Computed values

crystal & case & functional & remark & result \\
\hline
BSG (Si$_{30}$B$_8$O$_{72}$, B:Si = 4:15) & reaction B-O + HF → B-F + H-O of one molecule with one B-O bond, at one 1.37 Å bond picked for a low transition state, with the attacked B bonded to 3 O, and the leaving O to 1 B and 1 Si at an angle of 125° to the bond, with the molecule beside it, before it reacts & r²SCAN+rVV10 & the glass is a bond-switching model & leaving-group distance d(B–O_lg) at the attacked B 1.37 angstrom; internuclear distance r between the attacked boron and the fluorine of the attacking molecule 3.05 angstrom; distance between the attacking molecule's fluorine and the transferring hydrogen 0.95 angstrom; leaving O–transferred H separation 3.12 angstrom \\
the gas-phase reaction RuCp(SiH3)(CO)2 → Ru(SiH3)(CO)2 + Cp & - & CCSD(T)//PBE0-D3(BJ) & not checked against measurements & bond-breaking enthalpy at 298 K 481.9 kJ mol⁻¹ \\